[r2SCAN on HSE06 geometries] o-hafnium dioxide in Pca2₁, complex formed by an interstitial H atom and Si at the Hf position, charge 0, spin 1/2, about C1 symmetry, nucleus: Hf with 7 O at 2.09 to 2.28 Å, 3.29 Å from the atom with the most spin (remark: this charge is never the stable one; the electron may be partly the host's own): net spin within the atom's Voronoi cell = 0.004 electrons